Computed values

| Formula | Space group | Case | Method | Remark | Magnetic moment [μB per atom] |
|---|---|---|---|---|---|
| BaMnP2S8 | P-3 | - | HSE06 | - | 0.25 |
| rhombohedral ScVO3(11-20) surface | #148 | 10.3 Å thin film | HISS | - | 0.40 |
| YTiGe | I4/mmm | - | PBEsol | - | 0.44 |
| tetragonal MnAl(101) surface | #123 | 12.8 Å thin film | rVV10 | - | 1.15 |
| monoclinic RbCo3O6 | #12 | - | r2SCAN | - | 0.20 |
| AgCrTe2 | R-3m | - | r2SCAN | - | 0.75 |
| tetragonal Fe5Co3PdNi(110) surface | #99 | 3.8 Å thin film | PBEsol | - | 2.08 |
| tetragonal Cs2RhF4Cl2(100) surface | #139 | 10.4 Å thin film | HSE03 | - | 0.11 |
| hexagonal Ru2IrCo | #187 | - | r2SCAN | - | 0.42 |
| Ti4Fe2As3 | - | (010) film, about 11 Å thick ({10-10} on the underlying hexagonal axes), with Hf for the outermost Ti | HSE06 | - | 0.47 |
| monoclinic NaRuF6 | #5 | - | r2SCAN | - | 0.38 |
| tetragonal Cs2NiCl5(100) surface | #107 | 18.0 Å thin film | HISS | - | 0.12 |
| rhombohedral Sr4RuO6 | #167 | - | MVS | - | 0.18 |
| rhombohedral DyOF(0001) surface | - | 12.6 Å thin film | PBEsol | - | 1.67 |
| inverse Heusler Fe2CoSi | F-43m | (110) surface, 5.9 Å film | BEEF-vdW | - | 1.41 |
| monoclinic YScMn2CSi2(010) surface | #8 | 5.5 Å thin film | PBEsol | - | 0.44 |
| RuCo3 | P-6m2 | (11-20) surface, 7.7 Å film | PBEsol | - | 1.25 |
| tetragonal EuCo2P2(101) surface | #139 | 10.6 Å thin film | PBEsol | - | 1.39 |
| orthorhombic TiMn7In | #44 | - | vdW-DF-cx | doubtful | 0.39 |
| monoclinic Na2MoCl4F2 | #12 | - | HSE06 | - | 0.22 |
| tetragonal Ti3Fe4Ga(110) surface | #123 | 8.2 Å thin film | SOGGA | - | 0.34 |
| orthorhombic VBiO3(100) surface | #62 | 8.4 Å thin film | HSE12 | - | 0.40 |
| Zr2PdNi2 | - | (100) thin film, about 10 Å thick, orientation given in the ordered crystal's axes, with iron in place of the outermost nickel | HSE06 | - | 0.33 |
| tetragonal FePt2Zn(110) surface | #123 | 3.9 Å thin film | PBEsol | - | 0.86 |